- La2Fe2SiGe3 (Pm): DFT-r2SCAN volume 18.8 Å³ per atom